Q: What does LDA give for ordered MoSe₁.₅Te₀.₅ (Pmn2₁, No. 31) (remark: doubtful: it includes the strain energy of another functional's geometry)?
A: The heat of formation is -0.56 eV/atom.

Task: estimate the PET-OMAD-S (machine-learned potential) result for Al₆N₃PAs₂ (Cm, No. 8).
Answer: heat of formation -0.70 eV/atom

Task: estimate the WC result for NbW3Ge2Si6 (Cm) (remark: doubtful: it includes the strain energy of another functional's geometry).
Answer: heat of formation -0.35 eV/atom

Task: estimate the r2SCAN+D3(BJ) result for Ag₂Pb (Fm-3m, No. 225) (remark: doubtful: it includes the strain energy of another functional's geometry).
Answer: heat of formation 0.31 eV/atom

Task: estimate the vdW-DF-C09 result for ordered Ta₀.₅Nb₀.₅N (P3m1, No. 156).
Answer: heat of formation -1.16 eV/atom

Q: What does LDA give for a sheet of GeSb₂Se₂Te₂?
A: The heat of formation is -0.12 eV/atom.

Task: estimate the SevenNet-l3i5 (machine-learned potential) result for Li₂BiAsF₁₂ (P-1, No. 2).
Answer: heat of formation -2.31 eV/atom

Task: estimate the PET-OMAD-S (machine-learned potential) result for copper thiophosphate (P2₁, No. 4).
Answer: heat of formation -0.22 eV/atom

Q: What does r2SCAN give for CuGeO2 (P4/nmm)?
A: The heat of formation is -0.78 eV/atom.

Task: estimate the PBE+D3(BJ) result for Hg3SeTe2 (P3m1).
Answer: heat of formation -0.10 eV/atom

Task: estimate the LDA result for Rb₄HgP₂ (R-3m, No. 166) (remark: doubtful: it includes the strain energy of another functional's geometry).
Answer: heat of formation -0.39 eV/atom

Task: estimate the LDA result for B4N3P (P-6m2) (remark: doubtful: it includes the strain energy of another functional's geometry).
Answer: heat of formation -0.38 eV/atom

Q: What does LAK give for Nb₄Co₇Ge₆ (Im-3m, No. 229) (remark: doubtful: it includes the strain energy of another functional's geometry)?
A: The heat of formation is -0.15 eV/atom.

Q: What does PET-OMat-S (machine-learned potential) give for GeTe (P63/mmc) (remark: doubtful: it includes the strain energy of another functional's geometry)?
A: The heat of formation is -0.04 eV/atom.
Measurements on GeTe (R3m) find a formation enthalpy of -7.8 kcal/mol (298 K).

Task: estimate the PBE result for barium aluminum tantalate (P4/mmm, No. 123).
Answer: heat of formation -2.98 eV/atom

Task: estimate the r2SCAN result for Ti6AlSiC4 (P-6m2) (remark: doubtful: it includes the strain energy of another functional's geometry).
Answer: heat of formation -0.95 eV/atom